{"formula": "amorphous Sb23Ge10Si10Te57", "xc": "a learned potential", "mass density [g/cc]": 5.339, "number density (ρ_N) [atoms/nm³]": 29.014, "average number of nearest neighbors per atom": 2.908}
{"formula": "58.6HfO2–14.9Al2O3–26.4TiO2 glass (mol%)", "xc": "r2SCAN+rVV10", "remark": "a learned potential made the glass", "k_min(300 K) in the Cahill-Pohl model [W/(m K)]": 1.0, "κ_min (Cahill-Pohl, high-T limit) [W/(m K)]": 1.2, "P-wave velocity V_P [km/s]": 5.28, "transverse sound velocity v_t [km/s]": 2.77}
{"formula": "43.4ZnO–36.1SnO2–17.5Ga2O3–3In2O3 glass (mol%)", "xc": "r2SCAN+rVV10", "remark": "a learned potential made the glass", "high-frequency relative permittivity (ε_∞)": 4.09, "relative permittivity ε_r (static)": 14.0}
{"formula": "67.1SiO2–22B2O3–11ZrO2 glass (mol%)", "xc": "r2SCAN+rVV10", "remark": "a learned potential made the glass", "average Z*(B) [e]": 2.25, "average Z*(O) [e]": -1.65, "average Z*(Si) [e]": 3.30, "average Z*(Zr) [e]": 4.25}
{"formula": "Sb35Ge13Se27Te25 glass", "xc": "r2SCAN+rVV10", "remark": "a learned potential made the glass", "mass density [g/cc]": 5.52}
{"formula": "35.5Al2O3–55.1SiO2–9.4B2O3 glass (mol%)", "xc": "DFT (r2SCAN)", "remark": "a learned potential made the glass", "DC dielectric constant": 5.701}
{"formula": "amorphous Sb55P8Se25S12", "xc": "r2SCAN with HSE06's shift", "remark": "a learned potential made the glass", "index of refraction (n) for 1550 nm light": 4.599}
{"formula": "Zr31Cu27Mo26N16 glass", "xc": "DFT (r2SCAN)", "remark": "a learned potential made the glass", "harmonic c_V at 500 K [J g⁻¹ K⁻¹]": 0.330, "harmonic c_V at 600 K [J g⁻¹ K⁻¹]": 0.334}
{"formula": "73.6Nb2O5–7.5La2O3–7.5Ta2O5–11.3SiO2 glass (mol%)", "xc": "r2SCAN+rVV10", "remark": "a learned potential made the glass; this method failed its lab check; its conductivities tend to be low", "κ_AF(100 K) [W/(m K)]": 0.374, "κ_AF(150 K) [W/(m K)]": 0.503, "κ_AF(200 K) [W/(m K)]": 0.593, "κ_AF(250 K) [W/(m K)]": 0.658, "κ_AF(400 K) [W/(m K)]": 0.769, "κ_AF(500 K) [W/(m K)]": 0.805}
{"formula": "amorphous Zr50Ti30Bi20 oxide", "xc": "r2SCAN+rVV10", "remark": "a learned potential made the glass", "average Z*(Bi) [e]": 4.43, "average Z*(O) [e]": -2.62, "average Z*(Ti) [e]": 4.80, "average Z*(Zr) [e]": 5.30}
{"formula": "amorphous B64H29N7 at 2.025 g/cm³", "xc": "r2SCAN+rVV10", "remark": "a learned potential made the glass", "harmonic c_V at 100 K [J g⁻¹ K⁻¹]": 0.182, "harmonic c_V at 150 K [J g⁻¹ K⁻¹]": 0.404, "harmonic c_V at 200 K [J g⁻¹ K⁻¹]": 0.668, "harmonic c_V at 250 K [J g⁻¹ K⁻¹]": 0.938, "harmonic c_V at 300 K [J g⁻¹ K⁻¹]": 1.19, "harmonic c_V at 400 K [J g⁻¹ K⁻¹]": 1.60}
{"formula": "54.8HfO2–26.9ZrO2–7.5Al2O3–10.8TiO2 glass (mol%)", "xc": "r2SCAN+rVV10", "remark": "a learned potential made the glass", "average Z*(Al) [e]": 3.05, "average Z*(Hf) [e]": 5.03, "average Z*(O) [e]": -2.47, "average Z*(Ti) [e]": 4.74, "average Z*(Zr) [e]": 5.11}
{"formula": "38.4Al2O3–40SiO2–12Na2O–9.6Y2O3 glass (mol%)", "xc": "r2SCAN+rVV10", "remark": "a learned potential made the glass", "mass density [g/cc]": 3.013, "tensile modulus [GPa]": 88.574, "average coordination number of the cations": 4.625, "mean bond length ⟨d⟩ [Å]": 1.947, "formation energy [eV per atom]": -3.141}
{"formula": "amorphous Si94B6 oxide", "xc": "r2SCAN+rVV10", "remark": "a learned potential made the glass", "average Z*(B) [e]": 2.21, "average Z*(O) [e]": -1.60, "average Z*(Si) [e]": 3.20}
{"formula": "Sb43S57 glass", "xc": "r2SCAN+rVV10", "remark": "a learned potential made the glass", "average Z*(S) [e]": -2.17, "average Z*(Sb) [e]": 2.86}
{"formula": "Si58N29C8H5 glass (ρ = 2.353 g/cm³)", "xc": "r2SCAN+rVV10", "remark": "a learned potential made the glass", "k_min(300 K) in the Cahill-Pohl model [W/(m K)]": 1.3, "κ_min (Cahill-Pohl, high-T limit) [W/(m K)]": 1.6, "P-wave velocity V_P [km/s]": 8.01, "transverse sound velocity v_t [km/s]": 4.89}